Calculated properties

Calculations on ordered AlAs$_{0.6}$Sb$_{0.4}$ (010) (No. 8) (6.2 Å slab) with PET-OMat-S+D3(BJ) (machine-learned potential) yield a surface energy per unit area of 0.86 J m-2. With PBEsol, we obtain for the (11-20) surface of Sc4PtCu2Al (R-3m) (6.9 Å film) a surface energy per unit area of 1.47 J m-2. With LDA, we obtain for the (11-20) surface of RuCo2Ag (P3m1) (3.9 Å film) (remark: doubtful: it includes the strain energy of another functional's geometry) a surface energy per unit area of 2.78 J m-2. With PET-OMat-S (machine-learned potential), we obtain for MoCo$_{8}$ (001) (No. 139) (3.5 Å slab) a surface energy per unit area of 2.65 J m-2. With r²SCAN, we obtain for RbBiF$_{6}$ (11$\bar{2}$0) (No. 148) (11.7 Å slab) a surface energy per unit area of 0.12 J m-2. With PET-OMat-S (machine-learned potential), we obtain for Ti$_{5}$CuAl$_{4}$ (101) (No. 123) (8.3 Å slab) a surface energy per unit area of 1.91 J m-2. Calculations on BaAs$_{3}$ (001) (No. 14) (8.5 Å slab) with PBEsol yield a surface energy per unit area of 0.49 J m-2. Calculations on LiRuO$_{3}$ (11$\bar{2}$0) (No. 167) (10.1 Å slab) with optPBE-vdW (remark: doubtful: it includes the strain energy of another functional's geometry) yield a surface energy per unit area of 1.25 J m-2. With PBEsol, we obtain for Hf$_{4}$CN$_{3}$ (10$\bar{1}$0) (No. 164) (5.5 Å slab) a surface energy per unit area of 2.55 J m-2. Calculations on SnHg$_{3}$S$_{4}$ (100) (No. 121) (15.0 Å slab) with optB88-vdW (remark: doubtful: it includes the strain energy of another functional's geometry) yield a surface energy per unit area of 0.67 J m-2. Calculations on KN$_{3}$ (11$\bar{2}$0) (No. 166) (10.3 Å slab) with PBEsol yield a surface energy per unit area of 0.17 J m-2. With SevenNet-l3i5 (machine-learned potential), we obtain for IrNi$_{2}$Sb$_{6}$ (10$\bar{1}$1) (No. 162) (11.3 Å slab) a surface energy per unit area of 0.74 J m-2. Calculations on the (110) surface of AgAl8 (I4/mmm) (12.1 Å film) with TM (remark: doubtful: it includes the strain energy of another functional's geometry) yield a surface energy per unit area of 1.31 J m-2. With PET-OMAD-S (machine-learned potential), we obtain for SrRhZnIn (11$\bar{2}$0) (No. 160) (6.6 Å slab) a surface energy per unit area of 0.88 J m-2. Calculations on MnFeSi (10$\bar{1}$0) (No. 189) (5.5 Å slab) with HSEsol (remark: doubtful: it includes the strain energy of another functional's geometry) yield a surface energy per unit area of 2.17 J m-2. Calculations on NbNi$_{2}$ (10$\bar{1}$0) (No. 194) (8.2 Å slab) with r²SCAN yield a surface energy per unit area of 2.52 J m-2.